When CrNaTe2 [#166] is calculated with HSE06, the lowest optical phonon at the zone centre (negative if imaginary) is -66.72 cm⁻¹.

We ran PET-OMat-S (machine-learned potential) on Fe5Ir4 [I4/mmm] (remark: not the ground state) and found that its lowest optical phonon at the zone centre (negative if imaginary) is 98.13 cm⁻¹.

When CoNi2Sn8 [#2] is calculated with MACE-MPA-0 (machine-learned potential), the lowest optical phonon at the zone centre (negative if imaginary) is 39.76 cm⁻¹.

When Fe2CoGe [F-43m] is calculated with LDA, the lowest optical phonon at the zone centre (negative if imaginary) is 223.8 cm⁻¹.

When MgSn3 [#221] is calculated with GGA-PBEsol, the lowest optical phonon at the zone centre (negative if imaginary) is 41.80 cm⁻¹.

We ran rVV10 on C4H6N6S3 [#15] and found that its lowest optical phonon at the zone centre (negative if imaginary) is 43.34 cm⁻¹.

When KLiSn4I10 [I422] is calculated with MACE-MPA-0 (machine-learned potential), the lowest optical phonon at the zone centre (negative if imaginary) is -163.9 cm⁻¹.

We ran PET-OMat-S (machine-learned potential) on Cr3V5 [#123] and found that its lowest optical phonon at the zone centre (negative if imaginary) is 38.61 cm⁻¹.

We ran GGA-PBEsol on P3SbSi2Zn2 [#5] and found that its lowest optical phonon at the zone centre (negative if imaginary) is 81.53 cm⁻¹.

When WIr2Co [Ama2] is calculated with GGA-PBEsol, the lowest optical phonon at the zone centre (negative if imaginary) is 99.88 cm⁻¹.

We ran GGA-PBEsol on Cs2O4U [#139] (under biaxial strain of +0.75% in the (001) plane) and found that its lowest optical phonon at the zone centre (negative if imaginary) is 63.88 cm⁻¹, its mean electronic relative permittivity is 4.127, its long-wavelength refractive index (mean over directions) is 2.031 and its birefringence (extraordinary less ordinary index) is -0.234.

We ran SOGGA on Cs2F6LaRb [#225] and found that its lowest optical phonon at the zone centre (negative if imaginary) is -89.49 cm⁻¹, its mean electronic relative permittivity is 2.207, its long-wavelength refractive index (mean over directions) is 1.486 and its birefringence (extraordinary less ordinary index) is 0.000.

We ran r²SCAN on AlAs3Ga2 [#119] (under biaxial strain of -2.4% in the (001) plane) and found that its lowest optical phonon at the zone centre (negative if imaginary) is 77.37 cm⁻¹.

We ran PET-OMat-S (machine-learned potential) on MnSe4Ta2 [#12] and found that its lowest optical phonon at the zone centre (negative if imaginary) is 78.96 cm⁻¹.

We ran GGA-PBEsol on YFe2Al2 [I4/mmm] and found that its lowest optical phonon at the zone centre (negative if imaginary) is 132.3 cm⁻¹.

We ran PET-OMat-S (machine-learned potential) on Pt2CoSi [Fmmm] and found that its lowest optical phonon at the zone centre (negative if imaginary) is 34.19 cm⁻¹.